| Crystal | Case | Method | Remark | Energy of adsorption, negative when adsorption is favorable [eV] |
|---|---|---|---|---|
| HCOOH adsorbed on α-cristobalite SiO2(101) with 4.9 single silanols per nm² | coverage 0.61 per nm², intact | rev-vdW-DF2//r2SCAN+rVV10 | the same calculation in r2SCAN+rVV10 missed its lab check | -0.79 |